Within r2SCAN ΔSCF on r2SCAN+rVV10 geometries, a surface Ru atom (bonded to 6 Al and 4 Ru, and to F of the adsorbate; level with the adsorbate-free surface's top heavy atom) beside intact adsorbed TiF4 on clean RuAl(110) surface (1.00 nm⁻² coverage) (remark: its lab check passed, but had no case like this) is found to have a Ru 3d5/2 relative binding energy (substrate line set to zero) of 0.03 eV, an initial-state term of ΔE_B(Ru 3d5/2) relative to the substrate line of 0.16 eV and a Ru 3d5/2 core-level shift from the substrate line (final-state part only) of -0.13 eV.

Within PBEsol ΔSCF on r2SCAN+rVV10 geometries, a Ru atom (bonded to 7 C, and to 2 Ru of the surface) of intact adsorbed tricarbonyl(1,3-cyclohexadiene)ruthenium on clean (0001) surface of ruthenium (0.99 nm⁻² coverage) (remark: not checked against measurements; at best metastable, as a reacted form is lower; less sure for a transition metal in a compound) is found to have a core-level Ru 3d5/2 binding-energy shift (relative to Ru bonded to 7 C in gaseous Ru(chd)(CO)3, after adding the adsorbate-free surface's work function) of -1.56 eV.